At the HSE06 on r2SCAN geometries level, a Zn atom (neighbours O at 1.92, 1.94 and 2.00 Å; H at 1.62 Å; nearest metal Ga at 2.98 Å; 1.62 Å from the defect) at interstitial H (charge -1; as H on metal; nearest metals Zn at 1.6 Å, In at 1.8 Å, Ga at 2.5 Å, Zn at 3.0 Å and In at 3.2 Å) in a-InGaZnO4 model prepared by cooling at 270 K/ps (remark: such values missed their lab check; a learned potential made the glass; usually not the lowest form at this charge) shows an electric quadrupole interaction constant C_Q(⁶⁷Zn) of 11.4 MHz and an electric field gradient asymmetry parameter of 0.63.